According to HSE03, Pd_{Ni} (site 3 of 3) in MoNi5 in Cmmm (substitution level 1/30) has a D(E) averaged from about 0.4 eV below to about 0.4 eV above EF of 0.664 states/eV per atom.
At the PBEsol level, Eu_{Ba} in Ba2MgAu6Al in R-3m (substitution level 1/6) shows a D(E) averaged from about 0.4 eV below to about 0.4 eV above EF of 0.621 states/eV per atom, a spin polarization around the Fermi energy of 34.86 %, a M_tot per cell of 7.055 μB and a largest atomic spin magnetic moment of 6.874 μB.
According to r2SCAN+SOC, Va_{Zr}^{×} (14-fold site) in Zr5AgSn3 in P63/mcm (36-atom supercell) has a D(E) averaged from about 0.4 eV below to about 0.4 eV above EF of 0.712 states/eV per atom.
According to AM05, O_{C} in orthorhombic Mo2C (substitution level 1/8) has a D(E) averaged from about 0.4 eV below to about 0.4 eV above EF of 0.613 states/eV per atom.